Calculated properties

formation of the TiCl2I⁺/Cl⁻ ion pair in electron collisions with free TiCl3I molecules by CCSD(T)//ωB97X-D3(BJ) (remark: not checked against measurements; some of this molecule's thresholds have a large triples correction) -> thermodynamic threshold energy at 0 K 9.00 eV
the gas-phase dissociative electron attachment e⁻ + EtCp → C7H8 (SMILES CCC1=CC=C[C]1) + H⁻, parent molecule: ethylcyclopentadienyl radical by PBE0-D3(BJ)//ωB97X-D3(BJ) (remark: not checked against measurements) -> thermodynamic threshold energy at 0 K 4.17 eV
gas-phase dissociative electron attachment e⁻ + Ru(CO)3(NMe3) → Ru(CO)2(NMe3)⁻ + CO by r²SCAN-D4//ωB97X-D3(BJ) (remark: not checked against measurements) -> thermodynamic threshold energy at 0 K 1.19 eV
dissociative electron ionisation of an isolated SnH2Cl molecule giving neutral SnHCl, H⁺ and 2 outgoing electrons by PBE0-D3(BJ)//ωB97X-D3(BJ) (remark: not checked against measurements) -> thermodynamic threshold energy at 0 K 15.21 eV
the gas-phase ion-pair formation e⁻ + IrMe(CO)4 → IrMe(CO)3⁻ + CO⁺ + e⁻ by PBE0-D3(BJ)//ωB97X-D3(BJ) (remark: not checked against measurements) -> thermodynamic threshold energy at 0 K 13.65 eV
gas-phase dissociative ionization e⁻ + InMe3(C2H4) → InMe3⁺ + C2H4 + 2 e⁻ by ωB97M-V//ωB97X-D3(BJ) (remark: not checked against measurements) -> thermodynamic threshold energy at 0 K 8.34 eV
dissociative electron capture by Ir(PF3)4 in the gas phase giving Ir(PF3)3 + PF3⁻ by r²SCAN-D4//ωB97X-D3(BJ) (remark: not checked against measurements) -> thermodynamic threshold energy at 0 K 2.07 eV
gas-phase ion-pair formation e⁻ + SnMe3(dmp) → SnMe3⁻ + dmp⁺ (rearranged) + e⁻, dmp: 3-dimethylaminopropyl by B2GP-PLYP-D3(BJ)//ωB97X-D3(BJ) (remark: not checked against measurements) -> thermodynamic threshold energy at 0 K 6.27 eV
ion-pair dissociation of gaseous TeCl into Te⁺ and Cl⁻ by electron impact by PBE0-D3(BJ)//ωB97X-D3(BJ) (remark: not checked against measurements) -> thermodynamic threshold energy at 0 K 8.19 eV
dissociative electron ionisation of an isolated MoSF2 molecule giving neutral MoSF, F⁺ and 2 outgoing electrons by ωB97M-V//ωB97X-D3(BJ) (remark: not checked against measurements) -> thermodynamic threshold energy at 0 K 22.75 eV
dissociative electron capture by gaseous RuH2Cl to give RuHCl + H⁻ by PBE0-D3(BJ)//ωB97X-D3(BJ) (remark: not checked against measurements; a species has a lower, rearranged form; a ground state's spin is unsure) -> thermodynamic threshold energy at 0 K 1.82 eV
the gas-phase dissociative electron attachment e⁻ + GaCl2(OSiH3) → GaCl(OSiH3)⁻ + Cl by r²SCAN-D4//ωB97X-D3(BJ) (remark: not checked against measurements) -> thermodynamic threshold energy at 0 K 1.24 eV
gas-phase dissociative electron attachment e⁻ + Cu(nacnac)(PH3) → Cu(PH3)⁻ (as loosely held pieces) + nacnac, nacnac: N,N'-dimethyl-2,4-pentanediiminato by r²SCAN-D4//ωB97X-D3(BJ) (remark: not checked against measurements) -> thermodynamic threshold energy at 0 K 3.57 eV
the gas-phase dissociative electron attachment e⁻ + La(OMe) → La⁻ + OCH3 by r²SCAN-D4//ωB97X-D3(BJ) (remark: not checked against measurements; an atom's spin-orbit lowering may be too small) -> thermodynamic threshold energy at 0 K 4.25 eV
reaction Mo(C2H4)(CO)2(g) + e⁻ → Mo(CO)2⁺(g) + C2H4(g) + 2e⁻ by PBE0-D3(BJ)//ωB97X-D3(BJ) (remark: not checked against measurements) -> thermodynamic threshold energy at 0 K 9.06 eV
the gas-phase dissociative ionization e⁻ + (CH2SiH3)2 → SiH3CH2CH2SiH2⁺ + H + 2 e⁻, parent molecule: 1,4-disilabutane by PBE0-D3(BJ)//ωB97X-D3(BJ) (remark: not checked against measurements) -> thermodynamic threshold energy at 0 K 9.97 eV
dissociative electron ionisation of an isolated RuCl2Br molecule giving neutral RuCl2, Br⁺ and 2 outgoing electrons by CCSD(T)//ωB97X-D3(BJ) (remark: not checked against measurements) -> thermodynamic threshold energy at 0 K 13.56 eV
electron-attachment-induced fragmentation of vapor-phase SnFI2 into SnI2⁻ and neutral F by CCSD(T)//ωB97X-D3(BJ) (remark: not checked against measurements) -> thermodynamic threshold energy at 0 K 1.25 eV
the gas-phase dissociative ionization e⁻ + SbS → Sb⁺ + S + 2 e⁻ by PBE0-D3(BJ)//ωB97X-D3(BJ) (remark: not checked against measurements; an atom's spin-orbit lowering may be too small) -> thermodynamic threshold energy at 0 K 12.39 eV
the gas-phase dissociative ionization e⁻ + SiHCl2 → SiHCl + Cl⁺ + 2 e⁻ by r²SCAN-D4//ωB97X-D3(BJ) (remark: not checked against measurements) -> thermodynamic threshold energy at 0 K 16.71 eV
gas-phase dissociative ionization e⁻ + SiI(OMe) → Si(OMe) + I⁺ + 2 e⁻ by ωB97M-V//ωB97X-D3(BJ) (remark: not checked against measurements) -> thermodynamic threshold energy at 0 K 13.48 eV
the gas-phase dissociative electron attachment e⁻ + GaF2(OH) → GaF2 + OH⁻ by ωB97M-V//ωB97X-D3(BJ) (remark: not checked against measurements) -> thermodynamic threshold energy at 0 K 2.47 eV
dissociative electron ionisation of an isolated AsO2F molecule giving neutral AsOF, O⁺ and 2 outgoing electrons by CCSD(T)//ωB97X-D3(BJ) (remark: not checked against measurements) -> thermodynamic threshold energy at 0 K 16.24 eV
gas-phase ion-pair formation e⁻ + SnMe2Cl2 → SnMeCl2⁻ + CH3⁺ + e⁻ by CCSD(T)//ωB97X-D3(BJ) (remark: not checked against measurements) -> thermodynamic threshold energy at 0 K 9.59 eV